DFT results

H_O in low-density a-InGaZnO₄ (4.75 g/cm³), 3-site average, 3 In around the site / HSE06 (remark: a learned potential made the glass; not checked against measurements) / lowest Eb, metal-bound H → OH, single hop, charge +1 1.27 eV / lowest barrier for a single H hop between metal atoms, charge state +1 2.02 eV